Simulation summary

At the PBEsol+SOC + Landauer transport level, the FCC Cu (111)/C49 HfSi2 (001) heterostructure (layers listed bottom to top, 19:4 commensurate supercell, up to 1.9% strain, close-packed directions misaligned by 1° between successive crystals) (remark: the same calculation in r2SCAN missed its lab check on sharp joins of pure metals; an idealized interface; may not be converged) shows an areal resistance of 5.19 fΩ m², a 1 − T̄ for electrons incident from the lower Cu (T̄ = mean transmission probability) of 87.0 %, a mean interface reflection probability for electrons from the upper HfSi2 of 64.3 % and a G/A (Landauer) of 0.1457 ×10¹⁵ S/m².

According to optB88-vdW//rev-vdW-DF2, MoO2 adsorbed on Mo(321) (remark: the same calculation in rev-vdW-DF2 missed its lab check) has an adsorbate binding energy (negative = attractive) of -7.57 eV and an energy of formation from Mo(s), H2O(g) and H2(g) of -3.59 eV.

At the r2SCAN+rVV10 level, a freestanding (111)-oriented Hf0.5Zr0.5O2 thin film 8 cation layers thick, cut from the ferroelectric orthorhombic Pca2_1 phase (spontaneous polarization along c, Hf/Zr/Hf/Zr plane sequence, top and bottom surfaces each with 4 H2O added per 45 Å²) (remark: not checked against measurements) shows a deviation of the cation interplanar spacing d_7,8 from its bulk value (planes indexed from the surface with positive polarization charge) of 0.2 %.

According to r²SCAN, an O atom (bonded to 1 In and 2 Ga at 1.85 to 2.19 Å) in amorphous indium gallium zinc oxide with an atomic ratio of In:Ga:Zn = 1:2:1 (no defects, quench #2) (remark: such values missed their lab check; a learned potential made the glass) has a ¹⁷O quadrupole coupling constant (C_Q) of 4.52 MHz and an EFG tensor asymmetry of 0.53.